Simulation summary

BaSb$_{2}$Se$_{4}$ (P2$_{1}$/c, no. 14), point defect F$_{\mathrm{Se}}$, reduced coordinates (0.23, 0.16, 0.57), position 4e; HSE06; transition level above valence band (+1/-1) 0.93 eV; transition level below conduction band (+1/-1) 0.71 eV
Ruddlesden-Popper Ba2ZrO4 (I4/mmm), F on O's site, site 4e at 0 0 0.16; r²SCAN with HSE06 band edges (remark: further charges may be stable); transition level above valence band (+1/0) 4.60 eV; transition level below conduction band (+1/0) 0.01 eV